Simulation summary

| Formula | Space group | Theory | Remark | Result |
|---|---|---|---|---|
| Ca | Im-3m, no. 229 | r²SCAN | elastically unstable | elastic constant (C11) 15.7 GPa; elastic constant (C12) 18.1 GPa; elastic constant (C44) 10.6 GPa |
| SrCoO3 | Pna21, no. 33 | r²SCAN+U | - | electron mass (along c) 13 m_e; electron mass (along a) 16 m_e |